{"formula": "Ta3Ge2Sn", "sg": "P3m1", "xc": "PET-OMat-S (machine-learned potential)", "formation energy [eV/atom]": 0.4}
{"formula": "LuAuSSe", "sg": "R-3m", "xc": "r2SCAN+D4", "formation energy [eV/atom]": -1.2}
{"formula": "cadmium zinc telluride CdZn5Te6", "sg": "P3m1", "xc": "PBEsol", "formation energy [eV/atom]": -0.4}
{"formula": "BaPtPb3 intermetallic", "sg": "I4mm", "xc": "PBEsol", "formation energy [eV/atom]": -0.5}
{"formula": "calcium tin telluride CaSnTe2", "sg": "P4/mmm", "xc": "SevenNet-l3i5 (machine-learned potential)", "formation energy [eV/atom]": -0.9}
{"formula": "TiPtO4", "sg": "I41md", "xc": "HSE06", "formation energy [eV/atom]": -1.8}
{"formula": "cadmium mercury zinc sulfide CdHg2ZnS4", "sg": "I-42m", "xc": "HSE06", "formation energy [eV/atom]": -0.6}
{"formula": "TiTaCu2 intermetallic", "sg": "Pmmm", "xc": "PBEsol", "formation energy [eV/atom]": 0.0}
{"formula": "AlGa11 intermetallic", "sg": "Cm", "xc": "HSE06", "formation energy [eV/atom]": 0.1}
{"formula": "potassium thallium selenide KTlSe2", "sg": "I4/mcm", "xc": "MS-B86bl", "formation energy [eV/atom]": -0.6}
{"formula": "NbNi intermetallic", "sg": "P4/nmm", "xc": "r2SCAN+rVV10", "formation energy [eV/atom]": -0.1, "measured": "NbNi (phase not stated): formation enthalpy -45.2 kJ/mol"}
{"formula": "SnPbSeTe", "sg": "Pmn21", "xc": "optB88-vdW", "formation energy [eV/atom]": -0.4}
{"formula": "Mg3Y2Sc intermetallic", "sg": "P4/mmm", "xc": "LDA", "formation energy [eV/atom]": -0.1}
{"formula": "Ge4Si3C", "sg": "P3m1", "xc": "LDA", "remark": "doubtful: it includes the strain energy of another functional's geometry", "formation energy [eV/atom]": 0.3}
{"formula": "Mo6CoCu", "sg": "Pm-3", "xc": "BLYP", "remark": "doubtful: it includes the strain energy of another functional's geometry", "formation energy [eV/atom]": 0.2}
{"formula": "yttrium gold silicide Y2Au3Si", "sg": "R-3m", "xc": "HSE06", "formation energy [eV/atom]": -0.6}